{"compound": "bare, unpassivated (001) surface of the C54 polymorph of TiSi₂", "system": "surface Ti atom (bonded to 8 Si, and to F of the adsorbate; level with the adsorbate-free surface's top heavy atom; one of 3 alike) beside intact adsorbed hexafluorobutadiene, areal coverage of 0.64 per square nanometer", "method": "r2SCAN ΔSCF on r2SCAN+rVV10 geometries", "remark": "its lab check passed, but had no case like this; the thin slab distorts; the surface is metastable, as it has a lower form; its calibration, in a metal, may not carry over; at best metastable, as a reacted form is lower", "EB(Ti 2p3/2) (EF = 0, calibrated to one experimental line) [eV]": 453.91}
{"compound": "TiN(111) with a mixed O/OH termination (O:OH = 2:1) filling all sites of the next N layer", "system": "surface Ti atom (bonded to 3 O, and to O of the adsorbate; 0.7 Å above the adsorbate-free surface's top heavy atom) beside reacted N2O (split into N2 (with no bond to the surface) and O (on Ti)), areal coverage of 1.08 per square nanometer", "method": "RPBE ΔSCF on r2SCAN+rVV10 geometries", "remark": "its lab check passed, but had no case like this; an idealized termination; its calibration, in a metal, may not carry over; other products may be lower", "EB(Ti 2p3/2) (EF = 0, calibrated to one experimental line) [eV]": 455.44}